DFT results

compound, symmetry, system, theory, remark, surface formation energy [J/m2]
tetragonal BaGa3Sn, I4mm, (001) face, r2SCAN meta-GGA, -, 0.72
Ti2GeO6, P42/mnm, (201) surface, r2SCAN meta-GGA, -, 1.01
tetragonal Ag5BaIn, I-4m2, (101) face, r2SCAN meta-GGA, -, 0.73
tetragonal Cu2Ge2Th, I4/mmm, (116) face, DFT (PBEsol), -, 1.32
cubic Ba4O3, Pm-3m, (111) face, r2SCAN meta-GGA, -, 0.45
rhombohedral O3PbZn, R-3, (0001) face, r2SCAN+rVV10, -, 0.79
orthorhombic SSe2Zn3, Cmc21, (310) face, r2SCAN+rVV10, -, 0.55
monoclinic Pt3Si4, C2/m, (20-1) face, r2SCAN meta-GGA, -, 1.09
CsPaO3, Pm-3m, (210) surface, r2SCAN meta-GGA, -, 0.89
orthorhombic Cs2HfO3, Cmcm, (110) face, r2SCAN meta-GGA, -, 0.33
Pb7In16TiO40, Fmm2, (011) surface, r2SCAN meta-GGA, -, 0.97
orthorhombic CuS2Sc, Pnma, (101) face, r2SCAN meta-GGA, -, 0.56
monoclinic As12Be8BiP3Sn8, C2, (011) face, r2SCAN meta-GGA, -, 0.83
monoclinic CdCu2GeS3Se, Cm, (010) face, r2SCAN meta-GGA, -, 0.60
cubic OsSiV6, Pm-3, (100) face, r2SCAN meta-GGA, -, 2.75
ZnGaPS, Pmn21, (010) surface, r2SCAN meta-GGA, -, 0.50
orthorhombic Be3Ta2, Cmcm, (150) face, r2SCAN meta-GGA, -, 3.18
orthorhombic scandium tungstate, Pbcn, (011) face, r2SCAN meta-GGA, perhaps lowered by a distortion, 0.55
tetragonal GeHfV, I4/mmm, (001) face, r2SCAN meta-GGA, -, 2.03
SrAl2O4, P21, (110) surface, r2SCAN meta-GGA, -, 1.48
Y-cesium tin iodide, -, (001) face, r2SCAN+rVV10, -, 0.22
orthorhombic AlLa3MgO8Sr, Amm2, (100) face, r2SCAN meta-GGA, -, 1.27
NaInCl4, Pbcn, (120) surface, r2SCAN+rVV10, -, 0.27
Sc8Ni2Ru, C2/m, "(100) surface, no spin", r2SCAN meta-GGA, -, 1.44